SevenNet-0 (machine-learned potential) gives Ge substituting for Al (site 2 of 3) in In4Al3P3As4 in Cm (1 in 9) a substitution energy of 1.09 eV.